DFT results

| formula | case | theory | remark | log10 θ_mol,eq (fractional, non-reactive) at 250 °C |
|---|---|---|---|---|
| a-SiO2 (4.1 OH/nm²) | HfCl4 adsorbed on a full inhibitor layer of 2,2,6,6-tetramethyl-3,5-heptanedione (enol) (bound by Hthd + OH* → C11H19O2* + H2O; 1.4 per nm²), less one molecule per cell,, surface cell area 1.45 nm², p = 10 Pa | transition-state theory on ωB97M-V//r²SCAN+rVV10 | not checked against measurements; one patch of a glass that a learned potential made; the slab has a lower form; with estimated vibrations | 0.0 |
| clean Ru(0001) surface | (2,4-dimethylpentadienyl)(ethylcyclopentadienyl)ruthenium adsorbed on a full inhibitor layer of (dimethylamino)trimethylsilane (bound by SiMe3(NMe2) → SiC5H14N* + ½ H2; 1.9 per nm²), less one molecule per cell,, surface cell area 1.57 nm², p = 10 Pa | transition-state theory on rev-vdW-DF2//r²SCAN+rVV10 | not checked against measurements; with estimated vibrations | -5.3 |
| clean W(110) surface | tricarbonyl(cycloheptatriene)molybdenum adsorbed on a full inhibitor layer of 3-hexyne (bound by hexyne → C6H9* + ½ H2; 3.4 per nm²), surface cell area 1.48 nm², p = 10 Pa | transition-state theory on rev-vdW-DF2//r²SCAN+rVV10 | not checked against measurements; with estimated vibrations | -9.9 |
| bare Mo(110) | bis(ethylbenzene)molybdenum adsorbed on a full inhibitor layer of aniline (bound by aniline → C6H6N* + ½ H2; 2.6 per nm²), less one molecule per cell,, 1.54 nm² cell, gas at 10 Pa | transition-state theory on optB88-vdW//r²SCAN+rVV10 | not checked against measurements; a structure isn't fully relaxed; with estimated vibrations | -0.3 |
| clean Cu(111) surface | HfCl4 adsorbed on a full inhibitor layer of ethanethiol (bound by EtSH → C2H5S* + ½ H2; 6.1 per nm²), less one molecule per cell,, surface cell area 1.48 nm², p = 10 Pa | transition-state theory on r²SCAN+rVV10 | not checked against measurements; the inhibitors move aside, over an unknown barrier; with estimated vibrations | -1.8 |
| a-Al2O3 (7.2 OH/nm²) | bis(ethylcyclopentadienyl)ruthenium adsorbed on a full inhibitor layer of butylphosphonic acid (bound by BuPO3H2 + OH* → PC4H10O3* + H2O; 5.4 per nm²), surface cell area 1.11 nm², p = 10 Pa | transition-state theory on HSE06-D3(BJ)//r²SCAN+rVV10 | not checked against measurements; one patch of a glass that a learned potential made; the reference layer relaxed to a lower form; the slab has a lower form; with estimated vibrations | -8.1 |
| amorphous HfO2 with 6.7 OH per nm², carrying the product of MoCl5 → MoCl4* + Cl* | H2 adsorbed, 1.19 nm² cell, gas at 10 Pa | transition-state theory on rev-vdW-DF2//r²SCAN+rVV10 | not checked against measurements; one patch of a glass that a learned potential made | -8.4 |
| non-crystalline Si3N4 with 4.3 surface NH2 and 4.3 surface NH per square nanometer | tricarbonyl(2,3-dimethylbutadiene)ruthenium adsorbed on a full inhibitor layer of acetic acid (bound by AcOH + NH2* → C2H3O2* + NH3; 4.3 per nm²), less one molecule per cell,, surface cell area 1.16 nm², p = 10 Pa | transition-state theory on r²SCAN+rVV10 | not checked against measurements; one patch of a glass that a learned potential made; the slab has a lower form; with estimated vibrations | -7.9 |